DFT results

hybrid DFT (HSE06) run on L12 InPt3 (Pm-3m), Ni_Pt, 1 in 24 finished: mean density of states in a window of roughly ±0.4 eV centred on EF = 0.581 states/eV per atom
hybrid DFT (HSE06) run on Bi2RhY (P4/nmm) finished: mean density of states in a window of roughly ±0.4 eV centred on EF = 0.529 states/eV per atom